{"formula": "zinc-blende CdTe", "sg": "F-43m", "case": "Na on Cd's site", "xc": "DD-RSH-CAM", "remark": "spin-orbit coupling matters here, and is left out; a lower state may be missing; a charge may not be stable; this method missed its lab check", "transition level above valence band (+1/-1) [eV]": 0.11, "transition level below conduction band (+1/-1) [eV]": 1.86}
{"formula": "trigonal tellurium", "sg": "P3_121", "case": "interstitial K (K_i)", "xc": "HSE06 + a hydrogenic model with r2SCAN's band mass", "remark": "an unsure finite-size correction; a lower state may be missing; spin-orbit coupling matters here, and is left out; this method missed its lab check", "transition level above valence band (+1/0) [eV]": 0.61, "transition level below conduction band (+1/0) [eV]": 0.00}
{"formula": "rhombohedral barium titanate", "case": "Ba-site Sc (Sc_Ba)", "xc": "DFT-HSE06", "remark": "less sure for a partly filled d or f shell; the host's gap is unsure; this method missed its lab check", "transition level above valence band (+1/0) [eV]": 3.56, "transition level below conduction band (+1/0) [eV]": 0.60}
{"formula": "HZO", "sg": "Pc", "case": "Hf-site Ta (Ta_Hf), N↑ − N↓ equivalent to 1 μB at q = -2 and 0 μB at q = -3", "xc": "DD-r2SCAN", "remark": "one charge is never the lowest (negative U)", "transition level above valence band (-2/-3) [eV]": 5.54, "transition level below conduction band (-2/-3) [eV]": 0.79}
{"formula": "argutite (germanium dioxide)", "case": "Ge-site Y (Y_Ge), N↑ − N↓ equivalent to 2 μB at q = +1 and 1 μB at q = 0", "xc": "DFT-HSE06", "transition level above valence band (+1/0) [eV]": 0.12, "transition level below conduction band (+1/0) [eV]": 3.65}
{"formula": "an adatom of Au on free-standing monolayer BiOCl", "xc": "r2SCAN+rVV10 + SOC", "remark": "the same atoms are lower as another defect; such values missed their lab check", "transition level above valence band (+1/-1) [eV]": 2.63, "transition level below conduction band (+1/-1) [eV]": 0.22, "transition level relative to the vacuum level (+1/-1) [eV]": -5.11}
{"formula": "In_i in amorphous CaMgSi2O6", "case": "lowest-energy site per supercell, averaged over supercells", "xc": "DFT-r2SCAN", "remark": "not checked against measurements; a learned potential made the glass", "transition level above valence band (+3/+1) [eV]": 2.07, "transition level above valence band (+1/0) [eV]": 4.10}
{"formula": "orthorhombic antimony trisulfide", "case": "S-site Sn (Sn_S), 4c Wyckoff site, 3 Sb neighbors, mean distance 2.75 Å", "xc": "G0W0@r2SCAN + r2SCAN+rVV10 relaxation energies", "remark": "not converged with the cell's size; not checked against measurements", "transition level above valence band (+4/+2) [eV]": 0.85, "transition level above valence band (+2/0) [eV]": 0.89}
{"formula": "zinc-blende GaP", "sg": "F-43m", "case": "K on Ga's site", "xc": "DD-RSH-CAM", "remark": "not converged with the cell's size", "transition level above valence band (0/-1) [eV]": 1.00, "transition level below conduction band (0/-1) [eV]": 1.31}
{"formula": "zinc-blende InSb", "sg": "F-43m", "case": "Li on In's site", "xc": "DD-RSH-CAM + a hydrogenic model with r2SCAN's band mass", "remark": "an unsure finite-size correction; spin-orbit coupling matters here, and is left out; this method missed its lab check", "transition level above valence band (0/-1) [eV]": 0.02, "transition level below conduction band (0/-1) [eV]": 0.42, "transition level above valence band (-1/-2) [eV]": 0.07, "transition level below conduction band (-1/-2) [eV]": 0.37}
{"formula": "monoclinic zirconia", "case": "Zr-site In (In_Zr)", "xc": "DFT-HSE06", "remark": "the host's gap may be too narrow; not checked against measurements", "transition level above valence band (+1/-1) [eV]": 0.95, "transition level below conduction band (+1/-1) [eV]": 4.33}
{"formula": "InGaZnO4", "sg": "P2/m", "case": "Zn on Ga's site next to a vacancy of Ga, with its cations ordered, net spin 2 μB at charge 0 and 1 μB at charge -1", "xc": "DFT-HSE06", "transition level above valence band (0/-1) [eV]": 1.60, "transition level below conduction band (0/-1) [eV]": 1.42}
{"formula": "β-silicon nitride", "case": "H-vacancy pair (H_i–V_Si), M_tot = 0 μ_B at q = +1, M_tot = 1 μ_B at q = 0, metastable state at q = 0", "xc": "DFT-r2SCAN", "remark": "the same atoms are lower as another defect; the spin is unsure; this method missed its lab check", "transition level above valence band (+1/0) [eV]": 0.99, "transition level below conduction band (+1/0) [eV]": 4.00}
{"formula": "4H-silicon carbide", "case": "vacancy-Si pair (V_C–Si_C), C h site and C k site, spin polarization 1 μB at q=+1, 0 μB at q=0, metastable atomic arrangement at q=+1", "xc": "DD-r2SCAN", "transition level above valence band (+1/0) [eV]": 1.48, "transition level below conduction band (+1/0) [eV]": 2.03}
{"formula": "2H-molybdenum ditelluride", "sg": "P6_3/mmc", "case": "Mo-site Gd (Gd_Mo)", "xc": "DFT-HSE06", "remark": "the carriers may be the host's own; not checked against measurements; 4f levels left out", "transition level above valence band (0/-1) [eV]": 0.39, "transition level below conduction band (0/-1) [eV]": 0.82, "transition level above valence band (-1/-2) [eV]": 0.74, "transition level below conduction band (-1/-2) [eV]": 0.47}
{"formula": "Zn7MgSe8", "sg": "F-43m", "case": "Mg-site Ca (Ca_Mg), alloy with ordered site occupancies", "xc": "DD-RSH-CAM", "remark": "a charge may not be stable", "transition level above valence band (+2/0) [eV]": 0.15, "transition level below conduction band (+2/0) [eV]": 3.05}
{"formula": "CuAu-ordered GaAlAs2", "sg": "P-4m2", "case": "interstitial Mn, an ordered alloy", "xc": "DFT-HSE06", "remark": "a lower state may be missing; less sure for a partly filled d or f shell; this method missed its lab check", "transition level above valence band (+2/+1) [eV]": 1.24, "transition level below conduction band (+2/+1) [eV]": 0.60}
{"formula": "diamond-cubic germanium", "sg": "Fd-3m", "case": "Si-N pair (Si_Ge–N_Ge), most stable geometry for each charge state", "xc": "DD-r2SCAN", "remark": "one charge would lose its carrier to a band", "transition level above valence band (+1/0) [eV]": -0.07, "pressure coefficient of the transition level's height above the valence band (+1/0) [meV/GPa]": 36, "pressure coefficient of the transition level's depth below the conduction band (+1/0) [meV/GPa]": 12}
{"formula": "GeAsSe", "sg": "Pnna", "case": "interstitial Au (Au_i)", "xc": "DFT-HSE06", "remark": "a lower state may be missing; spin-orbit coupling matters here, and is left out; less sure for a partly filled d or f shell; this method missed its lab check", "transition level above valence band (+1/-1) [eV]": 1.92, "transition level below conduction band (+1/-1) [eV]": 0.37}
{"formula": "BN", "sg": "F-43m", "case": "Ni on B's site, net spin 3 μB at charge 0 and 2 μB at charge -1", "xc": "DD-r2SCAN", "transition level above valence band (0/-1) [eV]": 3.00, "transition level below conduction band (0/-1) [eV]": 3.68}
{"formula": "magnesium aluminate spinel", "case": "interstitial Ru (Ru_i)", "xc": "r2SCAN with HSE06 band edges", "remark": "a lower state may be missing; the guest may have taken a host atom's site; less sure for a partly filled d or f shell; an unsure finite-size correction; the carriers may be the host's own; a charge may not be stable; the host's gap may be too narrow", "transition level above valence band (+5/+4) [eV]": 0.52, "transition level below conduction band (+5/+4) [eV]": 6.67}
{"formula": "YAG garnet", "case": "interstitial Pd (Pd_i)", "xc": "r2SCAN with HSE06 band edges", "remark": "a lower state may be missing; less sure for a partly filled d or f shell; an unsure finite-size correction; the carriers may be the host's own; a charge may not be stable; the host's gap may be too narrow", "transition level above valence band (+4/+3) [eV]": 0.74, "transition level below conduction band (+4/+3) [eV]": 5.51}
{"formula": "ZnMgSe2", "sg": "P-4m2", "case": "Mg-site Ru (Ru_Mg), alloy with ordered site occupancies", "xc": "DFT-HSE06", "remark": "less sure for a partly filled d or f shell; the host's gap may be too narrow", "transition level above valence band (+2/+1) [eV]": 0.58, "transition level below conduction band (+2/+1) [eV]": 2.36, "transition level above valence band (+1/0) [eV]": 1.02, "transition level below conduction band (+1/0) [eV]": 1.92, "transition level above valence band (0/-1) [eV]": 2.27, "transition level below conduction band (0/-1) [eV]": 0.67}
{"formula": "2H-aluminum nitride", "case": "H-B pair (H_i–B_Al), M_tot = 1 μ_B at q = 0, M_tot = 0 μ_B at q = -1, metastable state at q = 0", "xc": "DFT-HSE06", "remark": "one charge is never the lowest (negative U)", "transition level above valence band (0/-1) [eV]": 1.88, "transition level below conduction band (0/-1) [eV]": 3.72}
{"formula": "diamond cubic silicon", "sg": "Fd-3m", "case": "N-Au pair (N_Si–Au_Si), most stable geometry for each charge state", "xc": "DD-r2SCAN", "remark": "the spin is unsure", "transition level above valence band (+1/0) [eV]": 0.17, "pressure coefficient of the transition level's height above the valence band (+1/0) [meV/GPa]": 2, "pressure coefficient of the transition level's depth below the conduction band (+1/0) [meV/GPa]": -19}
{"formula": "InAlP2", "sg": "P-4m2", "case": "As on In's site", "xc": "G0W0@r2SCAN + r2SCAN relaxation energies", "remark": "a charge may not be stable; not converged with the cell's size; not checked against measurements", "transition level above valence band (0/-1) [eV]": 2.28, "transition level above valence band (-1/-2) [eV]": 2.39}
{"formula": "hafnium oxide", "sg": "Pca2_1", "case": "Hf-site Li (Li_Hf)", "xc": "DFT-HSE06", "remark": "the carriers may be the host's own; a charge may not be stable; the host's gap may be too narrow", "transition level above valence band (+3/+1) [eV]": 0.70, "transition level below conduction band (+3/+1) [eV]": 5.40}
{"formula": "luzonite AlGa3As4", "sg": "P-43m", "case": "Ga-site Pd (Pd_Ga), alloy with ordered site occupancies", "xc": "r2SCAN with HSE06 band edges", "remark": "less sure for a partly filled d or f shell", "transition level above valence band (+1/0) [eV]": 0.33, "transition level below conduction band (+1/0) [eV]": 1.34, "transition level above valence band (0/-1) [eV]": 0.69, "transition level below conduction band (0/-1) [eV]": 0.98}
{"formula": "Al3InAs4", "sg": "P-43m", "case": "In-site Re (Re_In), alloy with ordered site occupancies", "xc": "DD-RSH-CAM", "remark": "spin-orbit coupling matters here, and is left out; less sure for a partly filled d or f shell", "transition level above valence band (+1/0) [eV]": 0.72, "transition level below conduction band (+1/0) [eV]": 1.54, "transition level above valence band (0/-1) [eV]": 1.64, "transition level below conduction band (0/-1) [eV]": 0.62}
{"formula": "zinc-blende gallium arsenide", "sg": "F-43m", "case": "Ga-site Ir (Ir_Ga), N↑ − N↓ equivalent to 1 μB at q = +1 and 2 μB at q = 0", "xc": "DFT-r2SCAN", "remark": "the spin is unsure; this method missed its lab check", "transition level above valence band (+1/0) [eV]": 0.43, "transition level below conduction band (+1/0) [eV]": 0.53}
{"formula": "zinc-blende indium phosphide", "sg": "F-43m", "case": "In-site As (As_In), N↑ − N↓ equivalent to 1 μB at q = +1 and 0 μB at q = 0", "xc": "DFT-r2SCAN", "remark": "this method missed its lab check", "transition level above valence band (+1/0) [eV]": 0.64, "transition level below conduction band (+1/0) [eV]": 0.39}
{"formula": "rhombohedral LaAlO3", "sg": "R-3c", "case": "Ga on La's site", "xc": "DD-RSH-CAM", "remark": "r2SCAN misplaces the host's 4f levels; the carriers may be the host's own; a charge may not be stable; the host's gap may be too wide", "transition level above valence band (+2/0) [eV]": 1.26, "transition level below conduction band (+2/0) [eV]": 5.16}